Calculated properties

Task: estimate the rev-vdW-DF2 result for P migration toward the Si-terminated (011) face of PtSi from below (lattice parameters b < a < c, 1.3 P atoms per nm², most stable site 2.37–4.73 Å deep → most stable site 0–2.37 Å deep) (remark: not checked against measurements; metastable, as a structure with a displaced host atom lies lower; the saddle leads to a state with a displaced host atom; not the effective barrier, as the route passes a lower minimum that would trap the atom).
Answer: energy of the saddle point relative to the starting site, without zero-point energy 1.18 eV

Task: estimate the r²SCAN+rVV10 on rescaled rev-vdW-DF2 geometries result for C migration toward the Al-terminated (100) face of NiAl from below (1.5 C/nm², most stable site at 2.15–4.3 Å depth → most stable site at depth ≤ 2.15 Å) (remark: not checked against measurements; not the effective barrier, as the route passes a lower minimum that would trap the atom).
Answer: energy of the saddle point relative to the starting site, without zero-point energy 0.07 eV

Task: estimate the RPBE on rescaled rev-vdW-DF2 geometries result for outward diffusion of O at the Rh(100) surface (the most weakly bound atom of an adsorbed layer of 10.4 O atoms/nm² (6 per cell), with the others left on the surface, from its most stable site 2.15 to 4.3 Å deep to that up to 2.15 Å deep) (remark: not checked against measurements; the layer reconstructs the surface, and other reconstructions may be lower; not the effective barrier, as the route passes a lower minimum that would trap the atom).
Answer: energy of the saddle point relative to the starting site, without zero-point energy 1.09 eV

Task: estimate the RPBE on rescaled rev-vdW-DF2 geometries result for inward transport of nitrogen atoms at the (10-11)-oriented ruthenium surface (4.5 N/nm² adlayer (3/cell), weakest-bound atom, subsurface ≤ 2.15 Å deep → 2.15–4.3 Å deep, most stable site of each range, rest on the surface) (remark: not checked against measurements; not the effective barrier, as the route passes a lower minimum that would trap the atom).
Answer: energy of the saddle point relative to the starting site, without zero-point energy 1.81 eV

Q: What does rev-vdW-DF2 give for outward diffusion of P at the Co/Si-terminated CoSi2(110) surface (1.2 P atoms/nm², from its most stable site up to 2.15 Å deep to that on the surface) (remark: not checked against measurements; the saddle leads to a state with a displaced host atom; not the effective barrier, as the route passes a lower minimum that would trap the atom)?
A: The energy of the saddle point relative to the starting site, without zero-point energy is 0.08 eV.

Q: What does rev-vdW-DF2 give for inward diffusion of F at the Al-terminated gamma-TiAl(110) surface (indices of the four-atom cell, the most weakly bound atom of an adsorbed layer of 10.2 F atoms/nm² (7 per cell), with the others left on the surface, from its most stable site up to 2.15 Å deep to that 2.15 to 5 Å deep) (remark: not checked against measurements; metastable, as a structure with another adatom moved lies lower; a whole plane shifted sideways, so it may depend on the slab's size; not the effective barrier, as the route passes a lower minimum that would trap the atom)?
A: The energy of the saddle point relative to the starting site, without zero-point energy is 0.51 eV.

Q: What does rev-vdW-DF2 give for inward transport of atomic hydrogen at the RuAl (100) facet terminated by aluminum (9.8 H/nm² adlayer (7/cell), weakest-bound atom, subsurface ≤ 2.15 Å deep → 2.15–4.3 Å deep, most stable site of each range, rest on the surface) (remark: not checked against measurements; not the effective barrier, as the route passes a lower minimum that would trap the atom)?
A: The energy of the saddle point relative to the starting site, without zero-point energy is 0.21 eV.

Q: What does RPBE on rescaled rev-vdW-DF2 geometries give for out-diffusion of B at Si-terminated C49-TiSi2(021) (axes a < c < b, 1.2 B atoms/nm², from its most stable site up to 2.37 Å deep to that on the surface) (remark: not checked against measurements; the real surface would probably be partly covered by its own adatoms; metastable, as a structure with a displaced host atom lies lower; the saddle leads to a state with a displaced host atom; not the effective barrier, as the route passes a lower minimum that would trap the atom)?
A: The energy of the saddle point relative to the starting site, without zero-point energy is 0.22 eV.

Task: estimate the r²SCAN+rVV10 on rescaled rev-vdW-DF2 geometries result for inward diffusion of S at the Ni/Si-terminated NiSi(111) surface (axes b < a < c, 1.3 S atoms/nm², from its most stable site up to 2.15 Å deep to that 2.15 to 4.3 Å deep) (remark: not checked against measurements; a whole plane shifted sideways, so it may depend on the slab's size; metastable, as a structure with a displaced host atom lies over 1 eV lower; the saddle leads to a state with a displaced host atom; not the effective barrier, as the route passes a lower minimum that would trap the atom).
Answer: energy of the saddle point relative to the starting site, without zero-point energy 0.12 eV

Task: estimate the rev-vdW-DF2 result for Cl diffusion from a deeper to a shallower site at Co/Si-terminated CoSi(100) (1.3 Cl·nm⁻², most stable 2.15–4.3 Å subsurface site → most stable surface site) (remark: not checked against measurements; metastable, as a structure with a displaced host atom lies over 1 eV lower; a lower route may have been missed; the saddle leads to a state with a displaced host atom; not the effective barrier, as the route passes a lower minimum that would trap the atom).
Answer: energy of the saddle point relative to the starting site, without zero-point energy 0.07 eV

Q: What does RPBE on rescaled rev-vdW-DF2 geometries give for outward diffusion of O at the Al-terminated θ-CuAl2(001) surface (the most weakly bound atom of an adsorbed layer of 9.6 O atoms/nm² (7 per cell), with the others left on the surface, from its most stable site 2.15 to 5 Å deep to that up to 2.15 Å deep) (remark: not checked against measurements; the layer reconstructs the surface, and other reconstructions may be lower; a whole plane shifted sideways, so it may depend on the slab's size; a lower minimum on the inner side makes the barrier from there higher; not the effective barrier, as the route passes a lower minimum that would trap the atom)?
A: The energy of the saddle point relative to the starting site, without zero-point energy is 0.52 eV.

Q: What does BEEF-vdW on rescaled rev-vdW-DF2 geometries give for outward diffusion of B at the N-terminated ε-TaN(10-11) surface (1.2 B atoms/nm², from its most stable site 2.15 to 4.3 Å deep to that up to 2.15 Å deep) (remark: not checked against measurements; the saddle leads to a state with a displaced host atom; not the effective barrier, as the route passes a lower minimum that would trap the atom)?
A: The energy of the saddle point relative to the starting site, without zero-point energy is 1.20 eV.